First-principles data

At the TASK level, N substituting for O near the a-HfO2/a-SiO2 interface (layer: amorphous HfO2, distance from interface 1: 1.3 Å, bonded atoms: 3 Hf) (remark: one site in one model; a metastable level in HSE06; includes a wider rearrangement of the stack; an unsure charge correction; the same calculation in HSE06 missed its lab check) shows a Fermi level above the amorphous HfO2 VBM at which charge states +3 and +2 have equal formation energy of 0.89 eV.
At the HISS level, extra H atom at an interstitial site near the amorphous HfO2/amorphous Al2O3 interface (1.9 Å inside a-Al2O3 from interface 1, coordinated by 1 O (q = +1) or 2 Al (q = -1)) (remark: one site in one model; not converged with the cell's size; the same calculation in HSE06 missed its lab check) shows a Fermi level above the amorphous HfO2 VBM at which charge states +1 and -1 have equal formation energy of 4.48 eV.